Computed values

face-centered cubic Rh / r²SCAN / ρ: 12.46 g cm⁻³ / formation energy ΔEcp relative to the most competing phases: 0 meV per atom / cohesive energy: 5.44 eV atom⁻¹ / DOS at the Fermi level: 1.24 per eV per atom; vs experiment: density = 12.4 g/cm³ (fcc, 298 K), cohesive energy = 138 kcal/mol (298 K)
Ba3Lu2O5Cl2 [I4/mmm] / a fit to the RPA's screening (on r²SCAN's bands) / screening wave vector: 1.36 Å⁻¹